Task: estimate the rev-vdW-DF2 result for the band of the antisymmetric C-H stretch of CH3 bonded to Si (6 modes per cell) at the reacting site after the step N-H* + SiMe3(NMe2) → N-SiMe3* + HNMe2 on low-cristobalite SiO2(101) (NH2 coverage: 4.9 nm⁻²) (computational cell 1.6 nm² in area) (remark: one of several forms of this termination; the product may have lower forms).
Answer: d_avg of the bonds involved in the stretching mode 1.103 Å

Q: What does HSE06 on r2SCAN geometries give for a Ga atom (bonded to 4 O; 3.48 Å from the defect) at an O vacancy holding one H (charge +1; as H on metal; the missing O was bonded to 1 In and 3 Ga; nearest metals Ga at 2.0 Å, Ga at 2.3 Å, Ga at 2.4 Å, In at 2.5 Å and Ga at 3.7 Å) in amorphous InGaZnO4 (remark: such values missed their lab check; a learned potential made the glass)?
A: The nuclear quadrupole coupling constant C_Q of ⁷¹Ga is 18.2 MHz.